First-principles data

| compound | case | functional | remark | F binding energy (positive if bound) relative to interstitial F 8.4 Å into GaAs, Fermi level at the GaAs VBM [eV] | binding energy (positive if bound) relative to interstitial F 8.4 Å into the GaAs, Fermi level at mid-gap of GaAs [eV] | ΔE_b (positive if bound) with respect to F_i 8.4 Å deep in the GaAs, E_F = E_CBM(GaAs) [eV] |
|---|---|---|---|---|---|---|
| Ga dangling bond (backed by two As and one O) with added F near the interface of Al2O3 on Ga-terminated GaAs(001) | 0.7 Å inside GaAs from interface 1, the cation-terminated top GaAs (001) surface capped by Al2O3 | DFT (r2SCAN) | one site in one model; the site was built around H, so may be tight; a lower structure may be missing; the passivant also bonds to other atoms; not checked against measurements | 2.52 | 2.52 | 2.44 |